SiH₂I on Ru/Si-terminated RuSi(110) (CsCl type) with 5.1 I/nm² precoverage, 0.97 nm² cell
functional: RPBE//rev-vdW-DF2
remark: the same calculation in rev-vdW-DF2 missed its lab check on clean surfaces
formation energy (against SiH4(g), HI(g) and H2(g)): -0.23 eV
change in adsorption energy from the clean surface (positive if weaker): 1.19 eV

CCHCHCHC adsorbed on Si-terminated TiSi(210) (axes b < c < a)
functional: rev-vdW-DF2
remark: this method missed its lab check
formation energy (against CH4(g) and H2(g)): 5.86 eV

oxygen interstitial (O_i) in amorphous Ga-Zn oxide with Ga:Zn = 1:2, at a site where it rests at charge 0 as a peroxide ion, with O bonded to Zn at 1.96 Å, Ga at 1.98 Å, and O bonded to Ga at 1.89 Å, Zn at 2.08 Å, Fermi level at the conduction band minimum, against ½O2
functional: hybrid DFT (HSE06)
remark: a learned potential made the glass; not checked against measurements, and a related check on crystals missed; one site in one model
formation energy (charge 0): 1.17 eV
formation energy (charge -2): -2.15 eV

self-trapped holes (a peroxide at charge +2) in amorphous In-Ga oxide (In:Ga = 1:5), on atoms within a few Å of an O site at the top of the valence band, originally bonded to Ga at 1.77 Å, Ga at 1.78 Å, Fermi level at the conduction band minimum, against the perfect film
functional: hybrid DFT (HSE06)
remark: a learned potential made the glass; not checked against measurements, and a related check on crystals missed; a single hole may be bound too weakly; one site in one model
formation energy (charge +1): 2.28 eV

CH₂C(C)C(C)CH₂ adsorbed on the Al/Ru termination of RuAl(110)
functional: RPBE//rev-vdW-DF2
remark: the same calculation in rev-vdW-DF2 missed its lab check
formation energy (against CH4(g) and H2(g)): 8.40 eV

As_Ga defect near the Al₂O₃/In₀.₅Ga₀.₅As(001) interface with cation termination, 6.5 Å into the In0.5Ga0.5As from interface 1, the upper cation-terminated (001) face of In0.5Ga0.5As against Al2O3, at a site bonded to 4 As, Fermi level at the VBM of In0.5Ga0.5As, against grey As and α-Ga
functional: HISS
remark: one site in one model; a hybrid's energy for a metal is a doubtful reference; not checked against measurements
formation energy (charge +1): 1.82 eV
formation energy (charge 0): 2.39 eV

interstitial O near the interface of ZrO2/SiO2 on Si(001), 0.2 Å into the amorphous SiO2 from interface 3, the second interface of SiO2 with ZrO2, bonded to 1 O + 2 Zr at charge 0, bonded to 2 Zr at charge -2, Fermi level at the VBM of Si, against O2 molecules
functional: DFT (r2SCAN)
remark: one site in one model; not checked against measurements
formation energy (charge 0): 0.86 eV

Cl on O's site in amorphous In-Zn oxide (In:Zn = 1:5), at an O site originally bonded to In at 2.04 Å, In at 2.08 Å, In at 2.13 Å, Fermi level at the conduction band minimum, against ½Cl2 and ½O2
functional: HISS
remark: a learned potential made the glass; not checked against measurements; one site in one model
formation energy (charge +1): 1.30 eV

H(ads) on Rh(211) predosed with Si to 3.7 atoms per nm², 1.07 nm² cell
functional: rev-vdW-DF2
remark: this method missed its lab check on clean surfaces
formation energy (against H2(g)): -0.59 eV
change in adsorption energy from the clean surface (positive if weaker): -0.03 eV

Si vacancy close to the SiO₂/strained Si₀.₇₅Ge₀.₂₅(110) interface (in-plane lattice constant of Si), 6.5 Å into the Si0.75Ge0.25 from interface 2, at a site bonded to 2 Ge + 2 Si, Fermi level at the VBM of Si0.75Ge0.25, against Si
functional: HISS
remark: one site in one model; the defect moves or rebonds away from this site; not checked against measurements
formation energy (charge -3): 7.40 eV

CF₂C(O)CHC(CF₃)O on the θ-CuAl₂(101) surface terminated by Al and Cu
functional: rev-vdW-DF2
remark: this method missed its lab check
formation energy (against H2O(g), CH4(g), HF(g) and H2(g)): 7.86 eV

interstitial O near the interfaces of the HfO₂/SiO₂/Si(110) structure, 0.9 Å into the amorphous SiO2 from interface 3, the second interface of SiO2 with HfO2, bonded to 1 Hf + 1 O + 1 Si at charge 0, bonded to 1 Hf + 1 Si at charge -2, Fermi level at the VBM of Si, against O2 molecules
functional: DFT (r2SCAN)
remark: one site in one model; not checked against measurements
formation energy (charge 0): 1.45 eV